Calculated properties

Task: estimate the r2SCAN meta-GGA result for recoil-free γ-ray resonance absorption by neptunium-237 in CrNpOSe$_{2}$ [No. 12].
Answer: chemical isomer shift of neptunium with respect to NpAl$_{2}$ 24 mm/s

Q: What does r2SCAN meta-GGA give for recoil-free γ-ray resonance absorption by neptunium-237 in CaCl$_{8}$Li$_{2}$Np [No. 2]?
A: The chemical isomer shift of neptunium with respect to NpAl$_{2}$ is -4 mm/s.

Q: What does r²SCAN+rVV10 give for recoil-free γ-ray resonance absorption by neptunium-237 in Ba$_{2}$NpRb$_{3}$Se$_{6}$ [No. 12]?
A: The chemical isomer shift of neptunium with respect to NpAl$_{2}$ is -12 mm/s.

Q: What does r²SCAN+rVV10 give for the 237Np Mössbauer spectrum of Ba2AlNpTe5 [Cmc21]?
A: The chemical isomer shift of neptunium with respect to NpAl$_{2}$ is 24 mm/s.

Task: estimate the r²SCAN+rVV10 result for recoil-free γ-ray resonance absorption by neptunium-237 in Cs$_{2}$NpPaSe$_{4}$ [No. 10].
Answer: chemical isomer shift of neptunium with respect to NpAl$_{2}$ 25 mm/s

Task: estimate the r²SCAN+rVV10 result for the 237Np Mössbauer spectrum of CsAgNpSe3 [Cmcm].
Answer: chemical isomer shift of neptunium with respect to NpAl$_{2}$ 4 mm/s

Q: What does r2SCAN meta-GGA give for recoil-free γ-ray resonance absorption by neptunium-237 in Br$_{8}$Li$_{2}$NpSr [No. 2]?
A: The chemical isomer shift of neptunium with respect to NpAl$_{2}$ is -1 mm/s.

Task: estimate the r2SCAN meta-GGA result for recoil-free γ-ray resonance absorption by neptunium-237 in Cl$_{6}$Ga$_{2}$Np [No. 136].
Answer: chemical isomer shift of neptunium with respect to NpAl$_{2}$ -3 mm/s